We ran hybrid DFT (HSE06) on MgLa3N (#47) and found that its bulk modulus B0 is 42 GPa.

When Fe5Ge (#123) is calculated with PET-OMat-S (machine-learned potential), the bulk modulus B0 is 133 GPa.

We ran optB88-vdW on WOCl4 (I4) and found that its bulk modulus B0 is 18 GPa.

When Hg4Zn2S3Te3 (#156) is calculated with DFT-PBEsol, the bulk modulus B0 is 52 GPa.

We ran r²SCAN+D3(BJ) on ScHI2 (#160) and found that its bulk modulus B0 is 29 GPa.

When CdBe4S3Te2 (#44) is calculated with DFT (r2SCAN), the bulk modulus B0 is 72 GPa.

When Co3Pd4Ni (Pmm2) is calculated with EAM (force field), the bulk modulus B0 is 172 GPa.

We ran HSE12s on SrScS2 (#166) (in the CaScS2 lattice) and found that its bulk modulus B0 is 111 GPa.